Simulation summary

crystal; case; theory; remark; IR intensity per cell from the dynamic dipole normal to the surface [km/mol]
Si(100)-(2×1) with coadsorbed NH2 and H (one pair per dimer, all NH2 along one edge of the dimer row); "band of the wag of NH2 bonded to Si (mixed with the Si-N stretch of NH2 bonded to Si; 4 modes per cell), slab model with a cell area of 1.2 nm²"; rev-vdW-DF2; not checked against measurements; 200